First-principles data

formula	space group	case	functional	ionization potential [eV]
CsSrCl3	Cmcm	(110) surface, 8.3 Å film	GGA-PBEsol	6.87